With r2SCAN+rVV10, we obtain for the reaction Mg-O + NH3 → Mg-NH2 + H-O of one molecule with one Mg-O bond in amorphous-phase MgSiO<sub>3</sub> (one 2.09-Å bond chosen as typical, the Mg under attack bonded to 5 O, the departing O to 1 Si and 3 Mg at 91°, 95° and 104° to that bond, in the reacted structure) (remark: a learned potential made the glass; other bonds change too) a Bader charge on the attacked Mg atom of 1.68 e, a Bader effective charge of the departing O atom of -1.51 e, an AIM charge on the nitrogen atom from the reactant molecule of -1.55 e and a Bader effective charge of the H atom that undergoes transfer of 0.65 e.